Computed values

formula; symmetry; case; method; remark; result
Rb2MnHgCl6; R-3; (11-20) surface, 10.9 Å film; HSE06; not the ground state; magnetization M 0.50 Bohr magnetons per atom
Zn3SSeTe; Imm2; -; r2SCAN; -; E_f -0.76 eV per atom